First-principles data

| Compound | Space group | System | Method | Remark | Result |
|---|---|---|---|---|---|
| NiAgCu5 | R3m | -1% biaxial strain in the (0001) plane | EAM (force field) | - | ΔE vs. the undeformed cell 1.601 meV/atom; average in-plane normal stress (+ tensile, − compressive) -2.103 GPa |
| LiNbO3-type zinc tin trioxide | R3c | (11-20) biaxial strain, ε = +1.5% | rigid-ion Morse (force field) | - | ΔE vs. the undeformed cell 5.074 meV/atom; average in-plane normal stress (+ tensile, − compressive) 4.810 GPa |
| tetragonal In3Ru | P42/mnm | uniaxially strained by -0.5% along [100] | r2SCAN meta-GGA | - | ΔE vs. the undeformed cell 0.244 meV/atom; σ_uniaxial (tensile > 0) -0.618 GPa |
| cubic barium silicide (BaSi2) | P4332 | (001) biaxial strain, ε = +1.2% | DFT (PBEsol) | - | ΔE vs. the undeformed cell 1.996 meV/atom; average in-plane normal stress (+ tensile, − compressive) 1.070 GPa |
| TiPdNiAl | P-6m2 | -1% biaxial strain in the (10-10) plane | DFT (PBEsol) | - | ΔE vs. the undeformed cell 2.670 meV/atom; average in-plane normal stress (+ tensile, − compressive) -2.884 GPa |
| tetragonal PbSeSnTe | P4/nmm | (001) biaxial strain, ε = +1.5% | rev-vdW-DF2 | doubtful | ΔE vs. the undeformed cell 5.183 meV/atom |
| BaNbP2O8 | P-3m1 | +1.12% shear strain between [0001] and [1-100] | r2SCAN meta-GGA | - | ΔE vs. the undeformed cell 0.230 meV/atom; τ 0.439 GPa |
| orthorhombic ordered Cd0.5Hg0.5S | Pna21 | (001) biaxial strain, ε = +0.75% | Stillinger-Weber (force field) | - | ΔE vs. the undeformed cell 1.097 meV/atom; average in-plane normal stress (+ tensile, − compressive) 0.929 GPa |